Calculated properties

BiIn2Ni4SbTi4 (I-4) was studied in HSE06, where its highest Γ-point phonon frequency of the simulation cell equals 265.5 1/cm and its enthalpy of mixing ΔH_mix from the I-42d end members Ti2Ni2InSb and Ti2Ni2InBi equals 0.806 meV per atom.

nickel oxide (R-3m) (-3% uniaxial deformation along [1-100]) was studied in PBEsol+U, where its highest Γ-point phonon frequency of the simulation cell equals 560.8 1/cm, its maximum spin magnetic moment on a single atom equals 1.723 μ_B, its E(ε) − E(0) equals 6.750 meV per atom and its uniaxial tensile stress (negative in compression) equals -8.074 GPa. Measurements on unstrained NiO (rhombohedral, R-3m) find an ordered moment of 2 μB (for Ni, neutron diffraction).